Calculated properties

* spinel ZnFe2O4 (space group Fd-3m): r²SCAN+U, by a search for non-collinear orders net moment with spins free to turn 0.00 μB per formula unit
* SrMnOS (space group P63mc): r²SCAN, by a search for non-collinear orders net moment with spins free to turn 0.00 μB per formula unit
* Mn ferrite (space group I-42d, No. 122): r²SCAN+U, by a search for non-collinear orders net moment with spins free to turn 1.93 μB per formula unit
* cadmium cobalt sulfide CdCo3S4 (space group P-43m, No. 215): r²SCAN, by a search for non-collinear orders net moment with spins free to turn 0.00 μB per formula unit
* Li3MnScO3F2 (space group P3m1, No. 156): r²SCAN+U, by a search for non-collinear orders net moment with spins free to turn 0.00 μB per formula unit
* NaMnOF (space group P3m1): r²SCAN+U, by a search for non-collinear orders net moment with spins free to turn 0.00 μB per formula unit
* antiperovskite Mn3HgN (space group Pm-3m): r²SCAN, by a search for non-collinear orders net moment with spins free to turn 3.75 μB per formula unit
* Mn4Ge (space group I4/m): r²SCAN, by a search for non-collinear orders net moment with spins free to turn 0.00 μB per formula unit
* fluorite-type manganese difluoride: r²SCAN+U, by a search for non-collinear orders net moment with spins free to turn 0.00 μB per formula unit
* delafossite AgCrO2 (space group R-3m): r²SCAN+U, by a search for non-collinear orders net moment with spins free to turn 0.00 μB per formula unit
* nickel cobalt gallium selenide Ni2CoGaSe4 (space group P1, No. 1): r²SCAN, by a search for non-collinear orders net moment with spins free to turn 0.00 μB per formula unit
* K2CuIO6 (space group R3): r²SCAN, by a search for non-collinear orders net moment with spins free to turn 0.00 μB per formula unit
* Fe12ZnN4 (space group Im-3): r²SCAN, by a search for non-collinear orders net moment with spins free to turn 11.64 μB per formula unit
* aluminum chromium sulfide Al2Cr2S5 (space group P1, No. 1): r²SCAN, by a search for non-collinear orders net moment with spins free to turn 0.00 μB per formula unit
* Ca-Mn-Al compound Ca2Mn5Al3 (space group I4/mmm, No. 139): LDA, by a search for non-collinear orders net moment with spins free to turn 5.45 μB per formula unit
* Mn2IrGe (space group P4/mmm): LDA, by a search for non-collinear orders net moment with spins free to turn 2.45 μB per formula unit
* magnesium cadmium iron sulfide MgCdFe2S5 (space group P3m1, No. 156): r²SCAN, by a search for non-collinear orders net moment with spins free to turn 0.00 μB per formula unit
* cadmium iron sulfide CdFe2S4 (space group P-421m, No. 113): r²SCAN, by a search for non-collinear orders net moment with spins free to turn 0.00 μB per formula unit
* manganese iron germanide Mn2FeGe (space group P4/mmm, No. 123): LDA, by a search for non-collinear orders net moment with spins free to turn 5.32 μB per formula unit
* YMnAsN (space group Pmmn, No. 59): LDA, by a search for non-collinear orders net moment with spins free to turn 0.00 μB per formula unit
* barium manganese antimonide BaMn5Sb4 (space group I-4m2, No. 119): r²SCAN+rVV10, by a search for non-collinear orders net moment with spins free to turn 2.47 μB per formula unit